Calculated properties

| Compound | Symmetry | Theory | Result |
|---|---|---|---|
| Sc5Re2C7 | Cmmm | r2SCAN | avg. Bader vol. (Sc) 9.8 Å^3; avg. Bader vol. (Re) 17.4 Å^3; avg. Bader vol. (C) 12.4 Å^3 |
| Y6SnP2S3 | C2/m | r2SCAN | avg. Bader vol. (Y) 15.6 Å^3; avg. Bader vol. (Sn) 37.3 Å^3; avg. Bader vol. (P) 30.9 Å^3; avg. Bader vol. (S) 28.9 Å^3 |
| Ca3BiP | P2/m | r2SCAN+rVV10 | avg. Bader vol. (Ca) 16.0 Å^3; avg. Bader vol. (Bi) 59.3 Å^3; avg. Bader vol. (P) 44.1 Å^3 |
| ScAu2Si | Cmcm | r2SCAN | avg. Bader vol. (Sc) 11.2 Å^3; avg. Bader vol. (Au) 22.4 Å^3; avg. Bader vol. (Si) 14.1 Å^3 |
| Y2MgCu9 | R-3m | r2SCAN | avg. Bader vol. (Y) 15.4 Å^3; avg. Bader vol. (Mg) 6.8 Å^3; avg. Bader vol. (Cu) 15.9 Å^3 |
| Li6AmO6 | R-3m | r2SCAN | avg. Bader vol. (Li) 3.0 Å^3; avg. Bader vol. (Am) 13.9 Å^3; avg. Bader vol. (O) 18.2 Å^3 |
| Ca2IrGa | R3m | r2SCAN+rVV10 | avg. Bader vol. (Ca) 24.1 Å^3; avg. Bader vol. (Ir) 42.4 Å^3; avg. Bader vol. (Ga) 21.6 Å^3 |
| La2GaSi2 | Immm | r2SCAN | avg. Bader vol. (La) 23.6 Å^3; avg. Bader vol. (Ga) 23.3 Å^3; avg. Bader vol. (Si) 24.1 Å^3 |
| Rb2Pu3Se6 | C2/m | r2SCAN+rVV10 | avg. Bader vol. (Rb) 29.5 Å^3; avg. Bader vol. (Pu) 21.1 Å^3; avg. Bader vol. (Se) 38.6 Å^3 |
| RuSn4 | I4/mmm | r2SCAN | avg. Bader vol. (Ru) 20.1 Å^3; avg. Bader vol. (Sn) 25.1 Å^3 |
| Ca4Au3Ga | Pmm2 | r2SCAN | avg. Bader vol. (Ca) 15.1 Å^3; avg. Bader vol. (Au) 36.5 Å^3; avg. Bader vol. (Ga) 33.0 Å^3 |
| TiNbCu2Si4 | P4mm | r2SCAN | avg. Bader vol. (Ti) 9.8 Å^3; avg. Bader vol. (Nb) 14.0 Å^3; avg. Bader vol. (Cu) 11.9 Å^3; avg. Bader vol. (Si) 15.7 Å^3 |
| Rb2CuFeSe4 | Fddd | r2SCAN+rVV10 | avg. Bader vol. (Rb) 27.0 Å^3; avg. Bader vol. (Cu) 14.1 Å^3; avg. Bader vol. (Fe) 12.4 Å^3; avg. Bader vol. (Se) 34.8 Å^3 |
| RbCdPdF6 | Imma | r2SCAN | avg. Bader vol. (Rb) 26.7 Å^3; avg. Bader vol. (Cd) 14.5 Å^3; avg. Bader vol. (Pd) 12.8 Å^3; avg. Bader vol. (F) 14.8 Å^3 |
| Ce2Sc2Si2O | I4/mmm | r2SCAN | avg. Bader vol. (Ce) 24.3 Å^3; avg. Bader vol. (Sc) 10.9 Å^3; avg. Bader vol. (Si) 32.0 Å^3; avg. Bader vol. (O) 12.2 Å^3 |
| NbV2W | P4/mmm | r2SCAN | avg. Bader vol. (Nb) 17.5 Å^3; avg. Bader vol. (V) 11.5 Å^3; avg. Bader vol. (W) 19.7 Å^3 |
| CuZnAl4 | I41/amd | r2SCAN | avg. Bader vol. (Cu) 29.0 Å^3; avg. Bader vol. (Zn) 28.5 Å^3; avg. Bader vol. (Al) 10.2 Å^3 |
| PuPO | Cmcm | r2SCAN | avg. Bader vol. (Pu) 17.6 Å^3; avg. Bader vol. (P) 20.6 Å^3; avg. Bader vol. (O) 11.3 Å^3 |
| K4CoP2S8 | P-1 | r2SCAN+rVV10 | avg. Bader vol. (K) 21.4 Å^3; avg. Bader vol. (Co) 13.9 Å^3; avg. Bader vol. (P) 10.5 Å^3; avg. Bader vol. (S) 32.0 Å^3 |
| YbCoB5O10 | P21/c | r2SCAN+U | avg. Bader vol. (Yb) 12.2 Å^3; avg. Bader vol. (Co) 9.7 Å^3; avg. Bader vol. (B) 1.3 Å^3; avg. Bader vol. (O) 12.2 Å^3 |
| FeNbMo2Se8 | Pmm2 | r2SCAN+rVV10 | avg. Bader vol. (Fe) 10.8 Å^3; avg. Bader vol. (Nb) 13.1 Å^3; avg. Bader vol. (Mo) 13.9 Å^3; avg. Bader vol. (Se) 24.6 Å^3 |
| C18H14HgN4S2 | P-1 | r2SCAN+rVV10 | avg. Bader vol. (Hg) 23.7 Å^3; avg. Bader vol. (C) 10.5 Å^3; avg. Bader vol. (N) 12.9 Å^3; avg. Bader vol. (H) 6.1 Å^3; avg. Bader vol. (S) 28.6 Å^3 |
| Ra3Mg2Sb4 | C2/m | r2SCAN+rVV10 | avg. Bader vol. (Ra) 34.3 Å^3; avg. Bader vol. (Mg) 8.4 Å^3; avg. Bader vol. (Sb) 53.9 Å^3 |
| Cs2Rb3AtO6 | C2/m | r2SCAN | avg. Bader vol. (Cs) 34.0 Å^3; avg. Bader vol. (Rb) 26.0 Å^3; avg. Bader vol. (At) 11.8 Å^3; avg. Bader vol. (O) 16.8 Å^3 |